Simulation summary

the reaction Mo(PhMe)2* → Mo(cyclo[C(CH2)CHCHCHCHCH])(PhMe)* + H* on Mo(110) precovered with 9.1 NH per nm², 1.75 nm² cell / harmonic transition-state theory on r²SCAN+rVV10//rev-vdW-DF2 (remark: the same calculation in rev-vdW-DF2 missed its lab check on clean surfaces' barriers; the layer has a lower arrangement that the search missed; the barrier may be too high, as the path starts above the reactants' lowest state; the layer rearranges into a higher form than its reference, and a lower one may exist; any barrier to entering the layer is left out; may be too fast, as any rise to the separated fragments isn't counted) / log10(sr) at 300 °C, with sr the reactive sticking coefficient without blocking by the layer: -0.5
fragmentation of surface-bound Ir(CH2CHCH2)3 into surface-bound Ir(CH2CHCH2)2 and CH2CHCH2 on the (111) face of iridium initially covered by 3.1 CH2CHCH2/nm², 1.61 nm² cell / harmonic transition-state theory on r²SCAN+rVV10//rev-vdW-DF2 (remark: the same calculation in rev-vdW-DF2 missed its lab check on clean surfaces' barriers; any barrier to entering the layer is left out; may be too fast, as any rise to the separated fragments isn't counted) / log10(sr) at 300 °C, with sr the reactive sticking coefficient without blocking by the layer: -0.1
(CH3)3CNH2* → CH3C(CH2)(CH3)NH2* + H* on Cp-precovered Ru(0001) (1.9 Cp/nm²), 1.59 nm² cell / harmonic transition-state theory on RPBE//rev-vdW-DF2 (remark: any barrier to entering the layer is left out; may be too fast, as any rise to the separated fragments isn't counted) / log10(sr) at 300 °C, with sr the reactive sticking coefficient without blocking by the layer: -14.6
reaction Rh(acac)(cod)* → Rh(CH3C(O)CHC(CH2)O)(cod)* + H* on Rh(211) precovered with 11.2 H per nm², 1.78 nm² cell, acac: acetylacetonate, cod: 1,5-cyclooctadiene / harmonic transition-state theory on r²SCAN+rVV10//rev-vdW-DF2 (remark: the same calculation in rev-vdW-DF2 missed its lab check on clean surfaces' barriers; any barrier to entering the layer is left out; the slab's lower magnetic state isn't used; may be too fast, as any rise to the separated fragments isn't counted) / log10(sr) at 300 °C, with sr the reactive sticking coefficient without blocking by the layer: 0.0